First-principles data

[r2SCAN meta-GGA] AlCNbTi (P63mc, #186): Ti 3d PDOS per atom integrated over occupied states = 2.8, E_F-referenced center of mass of the occupied Ti 3d partial DOS = -2.45 eV, Nb 4d PDOS per atom integrated over occupied states = 4.1, E_F-referenced center of mass of the occupied Nb 4d partial DOS = -2.91 eV, Al 3p PDOS per atom integrated over occupied states = 2.2, E_F-referenced center of mass of the occupied Al 3p partial DOS = -2.76 eV